{"formula": "Ag2MgGeO4", "sg": "No. 82", "case": "(100) surface plane, 12.5 Å thick", "xc": "DFT (PBEsol)", "computed energy gap [eV]": 0.5}
{"formula": "Ni2Co5", "sg": "No. 12", "xc": "r2SCAN meta-GGA", "shortest interatomic distance [Å]": 2.434}
{"formula": "AgSc6Te2", "sg": "No. 189", "case": "(10-10) surface plane, 13.5 Å thick", "xc": "r2SCAN meta-GGA", "computed energy gap [eV]": 0.0}
{"formula": "Ir4ZrMg3", "sg": "No. 123", "case": "neutral Zr vacancy (V_Zr), cell size N_atoms = 32", "xc": "r2SCAN+SOC", "mean density of states in a window of roughly ±0.4 eV centred on E_F [states/eV per atom]": 0.580}